Calculated properties

CaCdO2 (P4/mmm, #123) / r2SCAN0 / high-frequency dielectric constant: 3.98 / lowest zone-centre optical mode frequency: 143 cm-1 / maximum phonon frequency ω_max at Γ (with NAC): 556 cm-1
Zr11VO24 (P1, #1) / r²SCAN (remark: without LO-TO splitting) / highest Γ-point phonon frequency: 776 cm-1